zinc blende CuBr, (1 1 0) surface plane, 10.1 Å film by DFT-PBE => surface energy per unit area 0.02 J/m^2
Ga2Al3As4Sb (space group R3m), (11-20) surface, 8.2 Å film by DFT-PBEsol => surface energy per unit area 0.68 J/m^2
Cu₂Rh (space group I4/mmm), (0 0 1) surface plane, 10.9 Å film by PW91 (remark: doubtful: it includes the strain energy of another functional's geometry) => surface energy per unit area 1.56 J/m^2
SrRu2As2 (space group I4/mmm), (100) surface, 8.3 Å film by MACE-MPA-0 (machine-learned potential) => surface energy per unit area 1.23 J/m^2
NbSiAs (space group P4/nmm), (1 0 0) surface plane, 10.4 Å film by DFT-PBEsol => surface energy per unit area 2.09 J/m^2
MoZr₃C₄ (space group C2/m), (0 1 0) surface plane, 8.1 Å film by PET-OMAD-S (machine-learned potential) => surface energy per unit area 3.05 J/m^2
SnS2 (space group I-42d), (110) surface, 9.7 Å film by MS2 (remark: doubtful: it includes the strain energy of another functional's geometry) => surface energy per unit area 0.60 J/m^2
SnCs₂I₆ (space group Fm3̄m), (1 1 1) surface plane, 20.9 Å film by DFT-r2SCAN (remark: doubtful: it includes the strain energy of another functional's geometry) => surface energy per unit area 0.07 J/m^2